{"formula": "Co5Nb4Sb5", "sg": "I-4, #82", "case": "neutral Sb vacancy defect (4-fold site), 28-atom host supercell", "xc": "DFT (r2SCAN)", "M_tot per cell [Bohr magnetons]": 1, "largest atomic spin magnetic moment [Bohr magnetons]": 0.256}
{"formula": "RhTi3(001) surface", "sg": "Cmcm, #63", "case": "thickness t = 17.5 Å", "xc": "DFT (PBEsol)", "density of states within about 0.2 eV of the Fermi energy [states/eV per atom]": 1.153}
{"formula": "AuCaSb", "sg": "P6_3mc, #186", "xc": "DFT (r2SCAN)", "B0 [GPa]": 50}
{"formula": "ZnHgSeTe", "sg": "Pm, #6", "case": "neutral Te vacancy defect (next to 2 Hg and 2 Zn), 24-atom host supercell, chemical potentials taken from the elemental phases", "xc": "DFT (PBEsol)", "defect formation energy [eV]": 1.72}
{"formula": "CuMo(110) surface", "sg": "P4/mmm, #123", "case": "thickness t = 3.6 Å", "xc": "DFT (PBEsol)", "work function φ [eV]": 4.43}
{"formula": "SnPd2Sc2", "sg": "P4/mbm, #127", "case": "substitutional Ga impurity at the Sn site, 1/6 substitution", "xc": "DFT (r2SCAN)", "lattice parameter a [Å]": 7.465, "length of lattice vector c [Å]": 3.375, "average distance from the dopant site to its 14 nearest neighbors [Å]": 3.133, "relative variation of the volume per atom [%]": -0.905}
{"formula": "In2Pt3", "sg": "P6_3/mmc, #194", "case": "substitutional Hg impurity at the In site (site 2 of 3), 1/16 substitution", "xc": "hybrid DFT (HSE06)", "density of states within about 0.4 eV of the Fermi energy [states/eV per atom]": 0.200}
{"formula": "RhCoHf2", "sg": "P4/mmm, #123", "xc": "DFT (r2SCAN)", "remark": "doubtful: the cells may be in different spin or electronic states, so their differences needn't come from the stated change", "density of states within about 0.4 eV of the Fermi energy [states/eV per atom]": 0.929}
{"formula": "InGa4PAs4", "sg": "Imm2", "case": "(010) surface, 6.0 Å film", "xc": "mTASK", "ionization potential (IP) [eV]": 5.02}
{"formula": "Al4Co8Nb3Ti", "sg": "Pm-3m, #221", "xc": "DFT (PBEsol)", "net magnetization [μ_B/atom]": 0.44}
{"formula": "In3AlZr8", "sg": "Imm2, #44", "xc": "r2SCAN+SOC", "density of states within about 0.4 eV of the Fermi energy [states/eV per atom]": 0.920}
{"formula": "RhIrY2", "sg": "Fm-3m, #225", "case": "substitutional Ag impurity at the Ir site, 1/8 substitution", "xc": "DFT (r2SCAN)", "density of states within about 0.4 eV of the Fermi energy [states/eV per atom]": 0.423}